formula  case  theory  remark  result
amorphous InGaZnO_x (In/Ga/Zn molar ratio 10/1/1)  O atom (bonded to 3 In; to 4 In without the defect; 2.59 Å from the defect) at interstitial H (charge -1; as a hydroxyl; nearest metals Zn at 2.5 Å, In at 2.6 Å, In at 2.7 Å, In at 3.4 Å and In at 3.6 Å)  r²SCAN  such values missed their lab check; a learned potential made the glass; it may ionize in a larger cell; metals trap two of the electrons, and in HSE06 such forms are almost never as stable as charge +1; includes a lasting rearrangement of the glass  C_Q(¹⁷O) 3.88 MHz; η (EFG) 0.35
amorphous InGaZnO_x (In/Ga/Zn molar ratio 4/1/1)  O atom (bonded to 2 In and 1 Ga; to 3 In and 1 Ga without the defect; 3.64 Å from the defect) at interstitial H (charge -1; as a hydroxyl; nearest metals In at 2.3 Å, Zn at 2.4 Å, In at 2.5 Å, Zn at 2.5 Å and In at 2.7 Å)  HSE06 on r2SCAN geometries  such values missed their lab check; a learned potential made the glass; it may ionize in a larger cell; metals trap two of the electrons, and in HSE06 such forms are almost never as stable as charge +1  C_Q(¹⁷O) 5.06 MHz